Calculated properties

Q: What does transition-state theory on rev-vdW-DF2//r²SCAN+rVV10 give for the reaction O-[C3H9Si]* + Hf(NMe2)4 → O-Hf(NMe2)3* + [C3H9Si]NMe2 (Hf(NMe2)4 = tetrakis(dimethylamido)hafnium) at a full inhibitor layer of (dimethylamino)trimethylsilane (bound by SiMe3(NMe2) + H* → SiC3H9* + C2H7N; 3.1 per nm²) on OH-terminated monoclinic HfO2(-111) (2.3 terminal and 2.3 bridging OH nm⁻²) (supercell area 1.31 nm², p_gas = 10 Pa) (remark: not checked against measurements; from a constrained structure, not a true saddle; the final products' energy is unknown; with estimated vibrations)?
A: The log10(r_net / s⁻¹) per site at 150 °C, competing reactions neglected is -46.9, the log10(r_net / s⁻¹) per site at 250 °C, competing reactions neglected is -39.6 and the log10(r_net / s⁻¹) per site at 350 °C, competing reactions neglected is -34.6.

Q: What does transition-state theory on r²SCAN+rVV10 give for the reaction Hf(NMe2)4 → C8H23HfN4* + H* (by C-H scission; Hf(NMe2)4 = tetrakis(dimethylamido)hafnium) at a full inhibitor layer of (diethylamino)trimethylsilane (bound by SiMe3(NEt2) → SiC7H18N* + ½ H2; 1.9 per nm²), less one molecule per cell, on bare Ru(0001) (1.57 nm² cell, gas at 10 Pa) (remark: not checked against measurements; an unconfirmed saddle; with estimated vibrations)?
A: The log10(r_net / s⁻¹) per site at 150 °C, competing reactions neglected is 4.1, the log10(r_net / s⁻¹) per site at 250 °C, competing reactions neglected is 4.1 and the log10(r_net / s⁻¹) per site at 350 °C, competing reactions neglected is 4.0.

Task: estimate the transition-state theory on r²SCAN+rVV10 result for the reaction [C8H17O3P]H* + HfCp(NMe2)3 → [C8H17O3P]Hf(C5H5)(NMe2)2* + HNMe2 (HfCp(NMe2)3 = (cyclopentadienyl)tris(dimethylamido)hafnium) at a full inhibitor layer of octylphosphonic acid (bound by OctPO3H2 → PC8H18O3* + ½ H2; 5.4 per nm²), less one molecule per cell, on bare Cu(111) surface (supercell area 1.48 nm², p_gas = 10 Pa) (remark: not checked against measurements; a structure isn't fully relaxed; from a constrained structure, not a true saddle; the final products' energy is unknown; the reference layer relaxed to a lower form; the top may be a constrained point on the way into the layer; with estimated vibrations).
Answer: log10(r_net / s⁻¹) per site at 150 °C, competing reactions neglected -39.6, log10(r_net / s⁻¹) per site at 250 °C, competing reactions neglected -32.5 and log10(r_net / s⁻¹) per site at 350 °C, competing reactions neglected -27.7

Q: What does transition-state theory on r²SCAN+rVV10 give for the reaction O-H* + MoO2Cl2 → O-MoO2Cl* + HCl at a full inhibitor layer of butanethiol (bound by BuSH + OH* → C4H9S* + H2O; 3.0 per nm²) on hydroxylated monoclinic ZrO2(-111), with 4.5 bridging OH per nm² (1.33 nm² cell, gas at 10 Pa) (remark: not checked against measurements; from a constrained structure, not a true saddle; the products lie above the transition state; the separated products may be too high; with estimated vibrations)?
A: The log10(r_net / s⁻¹) per site at 250 °C, competing reactions neglected is 1.3 and the log10(r_net / s⁻¹) per site at 400 °C, competing reactions neglected is 3.8.

Q: What does transition-state theory on optB88-vdW//r²SCAN+rVV10 give for the reaction GaMe3 → GaMe2* + Me* (GaMe3 = trimethylgallium) at a full inhibitor layer of butanethiol (bound by BuSH → C4H9S* + ½ H2; 5.6 per nm²), less one molecule per cell, on bare (100) face of TiN (supercell area 1.78 nm², p_gas = 10 Pa) (remark: not checked against measurements; from a constrained structure, not a true saddle; the inhibitors move aside, over an unknown barrier; the product can fall back, so it assumes a further step that takes 1 s; the reference layer relaxed to a lower form; with estimated vibrations)?
A: The log10(r_net / s⁻¹) per site at 150 °C, competing reactions neglected is -23.7, the log10(r_net / s⁻¹) per site at 250 °C, competing reactions neglected is -22.1 and the log10(r_net / s⁻¹) per site at 350 °C, competing reactions neglected is -21.0.

Task: estimate the transition-state theory on rev-vdW-DF2//r²SCAN+rVV10 result for the reaction ZnEt2 → ZnEt* + Et* (ZnEt2 = diethylzinc) at a full inhibitor layer of butanethiol (bound by BuSH → C4H9S* + ½ H2; 5.9 per nm²), less one molecule per cell, on bare Mo(110) surface (supercell area 1.54 nm², p_gas = 10 Pa) (remark: not checked against measurements; from a constrained structure, not a true saddle; the product can fall back, so it assumes a further step that takes 1 s; the top may be a constrained point on the way into the layer; with estimated vibrations).
Answer: log10(r_net / s⁻¹) per site at 150 °C, competing reactions neglected -2.4, log10(r_net / s⁻¹) per site at 250 °C, competing reactions neglected -2.3 and log10(r_net / s⁻¹) per site at 350 °C, competing reactions neglected -3.8

Task: estimate the transition-state theory on optB88-vdW//r²SCAN+rVV10 result for the reaction [C4H9S]* + HfCl4 → Cl* + [C4H9S]HfCl3 at a full inhibitor layer of butanethiol (bound by BuSH → C4H9S* + ½ H2; 6.1 per nm²) on bare W(110) (1.48 nm² cell, gas at 10 Pa) (remark: not checked against measurements; from a constrained structure, not a true saddle; the final products' energy is unknown; the top may be a constrained point on the way into the layer; with estimated vibrations).
Answer: log10(r_net / s⁻¹) per site at 150 °C, competing reactions neglected -47.2, log10(r_net / s⁻¹) per site at 250 °C, competing reactions neglected -38.4 and log10(r_net / s⁻¹) per site at 350 °C, competing reactions neglected -32.4

Q: What does transition-state theory on HSE06-D3(BJ)//r²SCAN+rVV10 give for the reaction [C6H5N]H* + Ru(EtCp)2 → [C6H5N]Ru(EtCp)* + EtCpH (Ru(EtCp)2 = bis(ethylcyclopentadienyl)ruthenium) at a full inhibitor layer of aniline (bound by aniline → C6H6N* + H*; 1.4 per nm²) on dried amorphous SiO2, with strained, exposed Si and 1.4 free OH per nm² (1.45 nm² cell, gas at 10 Pa) (remark: not checked against measurements; one patch of a glass that a learned potential made; the slab has a lower form; with estimated vibrations)?
A: The log10(r_net / s⁻¹) per site at 150 °C, competing reactions neglected is -29.1, the log10(r_net / s⁻¹) per site at 250 °C, competing reactions neglected is -24.2 and the log10(r_net / s⁻¹) per site at 350 °C, competing reactions neglected is -20.8.